DFT results

[r2SCAN + transition-state theory with a kT/h prefactor] Si DB backed by three N atoms near the interface of Si3N4 with the polar faces of GaN, 1.0 Å into the amorphous Si3N4 from interface 2, the N face, (000-1), of GaN against Si3N4, total charge 0, reaction: Si• + H2 → Si-H + H (remark: one path at one site in one model; not checked against measurements): log10 of the ZPE-corrected forward rate constant in s⁻¹ at 125 °C = 7.7, log10 of the ZPE-corrected forward rate constant in s⁻¹ at 400 °C = 10.1
[HSE06 + transition-state theory with a kT/h prefactor] near-interface oxygen vacancy in a-HfO2/a-SiO2, 0.3 Å into the amorphous HfO2 from interface 1, total charge +2, reaction: H in the O vacancy + H on a nearby anion → the vacancy + H2 (remark: one path at one site in one model; may include a change elsewhere in the stack; not checked against measurements): log10 of the ZPE-corrected forward rate constant in s⁻¹ at 125 °C = -11.4, log10 of the ZPE-corrected forward rate constant in s⁻¹ at 400 °C = -1.2, log10 of the ZPE-corrected reverse rate constant in s⁻¹ at 125 °C = -8.3, log10 of the ZPE-corrected reverse rate constant in s⁻¹ at 400 °C = 0.6